First-principles data

formula & theory & remark & result \\
\hline
one Sc atom on free-standing monolayer graphene with a V2 defect singly H-terminated at all 4 rim sites & r2SCAN+rVV10 & this method missed its lab check & maximum binding energy over all sites, relative to the free atom (positive = bound) 2.60 eV; E$_{TS}$ (through-sheet penetration, free atom = 0) -1.67 eV; energy at the most stable site relative to bulk Sc 1.60 eV; energy of the penetration transition state referenced to bulk Sc 2.53 eV; energy relative to an adatom on the pristine sheet at its deepest site -1.04 eV; energy difference between the penetration transition state and an adatom on the pristine sheet, positive if the transition state is higher -0.11 eV \\
one molybdenum atom on an unsupported 1H-WS$_2$ monolayer with two neighbouring columns of sulfur removed & r2SCAN+rVV10 & this method missed its lab check & maximum binding energy over all sites, relative to the free atom (positive = bound) 4.10 eV; E$_{TS}$ (through-sheet penetration, free atom = 0) -1.90 eV; energy at the most stable site relative to bulk Mo 1.89 eV; energy of the penetration transition state referenced to bulk Mo 4.09 eV; energy relative to an adatom on the pristine sheet at its deepest site -3.29 eV; energy difference between the penetration transition state and an adatom on the pristine sheet, positive if the transition state is higher -1.09 eV \\
isolated Cs atom on suspended pristine single-layer h-BN & RPBE on r2SCAN+rVV10 geometries & the same calculation in r2SCAN+rVV10 missed its lab check & maximum binding energy over all sites, relative to the free atom (positive = bound) -0.10 eV; E$_{TS}$ (through-sheet penetration, free atom = 0) 12.82 eV \\
Ti adatom on free-standing 1H-MoS$_2$ monolayer with a θ = 21.8° 5-7 tilt GB featuring Mo-Mo bonds & HSE06+rVV10 on r2SCAN+rVV10 geometries & the same calculation in r2SCAN+rVV10 missed its lab check & maximum binding energy over all sites, relative to the free atom (positive = bound) 5.93 eV; E$_{TS}$ (through-sheet penetration, free atom = 0) -4.82 eV; energy relative to an adatom on the pristine sheet at its deepest site -3.71 eV; energy difference between the penetration transition state and an adatom on the pristine sheet, positive if the transition state is higher -2.60 eV \\